First-principles data

Formula & Symmetry & Theory & Result \\
\hline
SrB4O7 & C2 & G0W0 with the Bethe-Salpeter equation (from r2SCAN) & lowest direct excitonic transition energy from G₀W₀ and the Bethe–Salpeter equation 9.94 eV; calculated electron–hole binding energy counted in the optical gap E_opt 1.18 eV \\
α-quartz SiO2 & P3221 & G0W0 with the Bethe-Salpeter equation (from r2SCAN) & lowest direct excitonic transition energy from G₀W₀ and the Bethe–Salpeter equation 8.87 eV; calculated electron–hole binding energy counted in the optical gap E_opt 1.19 eV \\
Mg2ScNbO6 & R3 & G0W0 with the Bethe-Salpeter equation (from r2SCAN) & lowest direct excitonic transition energy from G₀W₀ and the Bethe–Salpeter equation 5.00 eV; calculated electron–hole binding energy counted in the optical gap E_opt 1.21 eV \\
Ba2HF3 & Pn-3m & G0W0 with the Bethe-Salpeter equation (from r2SCAN) & lowest direct excitonic transition energy from G₀W₀ and the Bethe–Salpeter equation 5.13 eV \\
HgBeS2 & I-42d & G0W0 with the Wannier-Mott model (from r2SCAN) & lowest direct excitonic transition energy from G₀W₀ and the Bethe–Salpeter equation 2.77 eV \\
Si2O3F2 & P321 & G0W0 with the Bethe-Salpeter equation (from r2SCAN) & lowest direct excitonic transition energy from G₀W₀ and the Bethe–Salpeter equation 9.32 eV; calculated electron–hole binding energy counted in the optical gap E_opt 1.73 eV \\
NaAl(CO3)2 & R-3 & G0W0 with the Bethe-Salpeter equation (from r2SCAN) & lowest direct excitonic transition energy from G₀W₀ and the Bethe–Salpeter equation 6.27 eV; calculated electron–hole binding energy counted in the optical gap E_opt 3.21 eV \\
LaAuO3 & Pnma & G0W0 with the Bethe-Salpeter equation (from r2SCAN) & lowest direct excitonic transition energy from G₀W₀ and the Bethe–Salpeter equation 2.14 eV; calculated electron–hole binding energy counted in the optical gap E_opt 0.66 eV \\
B3P3N8 & Cc & G0W0 with the Bethe-Salpeter equation (from r2SCAN) & lowest direct excitonic transition energy from G₀W₀ and the Bethe–Salpeter equation 5.34 eV; calculated electron–hole binding energy counted in the optical gap E_opt 0.45 eV \\
ordered Hf0.5Zr0.5O2 & P-4m2 & G0W0 with the Bethe-Salpeter equation (from r2SCAN) & lowest direct excitonic transition energy from G₀W₀ and the Bethe–Salpeter equation 5.99 eV; calculated electron–hole binding energy counted in the optical gap E_opt 0.49 eV \\
Li5Mg3GeN5 & P1 & G0W0 with the Wannier-Mott model (from r2SCAN) & lowest direct excitonic transition energy from G₀W₀ and the Bethe–Salpeter equation 3.96 eV \\
Ba2PdO3 & Immm & G0W0 with the Bethe-Salpeter equation (from r2SCAN) & lowest direct excitonic transition energy from G₀W₀ and the Bethe–Salpeter equation 1.79 eV; binding energy of the lowest-lying singlet exciton with one-shot GW energies 0.46 eV \\